When one impact of a neutral 14.3 eV Xe atom on bare Pt(111) (incident at 45° from the normal, on a line that passes 1.31 Å from Pt at the top and 1.61 Å from Pt at the top, slab at 0 K, depths below the host's highest atom, negative above it) is calculated with r2SCAN molecular dynamics (remark: one trajectory, not a mean), the kinetic energy of the projectile (at 90.4 fs) is 8.12 eV, the kinetic energy of the projectile (at 94.1 fs) is 7.25 eV, the kinetic energy of the projectile (at 131.2 fs) is 7.43 eV, the kinetic energy of the projectile (at 188.6 fs) is 8.02 eV, the kinetic energy of the projectile (at 245.5 fs) is 7.94 eV and the kinetic energy of the projectile (at 283.6 fs) is 7.89 eV.

We ran r2SCAN molecular dynamics on one impact of a neutral 25 eV He atom on bare W(100) (incident along the normal, on a line that passes 1.87 Å from W at the top and 0.60 Å from W 1.5 Å below the top, slab at 0 K, depths below the host's highest atom, negative above it) (remark: one trajectory, not a mean) and found that its kinetic energy of the projectile (at 12 fs) is 7.37 eV, its kinetic energy of the projectile (at 12.9 fs) is 10.58 eV, its kinetic energy of the projectile (at 17.5 fs) is 11.58 eV, its kinetic energy of the projectile (at 22.7 fs) is 20.19 eV, its kinetic energy of the projectile (at 26.8 fs) is 22.44 eV and its kinetic energy of the projectile (at 30.7 fs) is 22.98 eV.

We ran r2SCAN molecular dynamics on one impact of a neutral 15 eV Ar atom on (2×1)-reconstructed silicon (100) surface with one fluorine atom bonded to each dimer atom (incident along the normal, on a line that passes 1.31 Å from Si 2.5 Å below the top and 0.63 Å from Si 3.9 Å below the top, slab at 0 K, depths below the host's highest atom, negative above it) (remark: one trajectory, not a mean) and found that its kinetic energy of the projectile (at 265.6 fs) is 3.10 eV.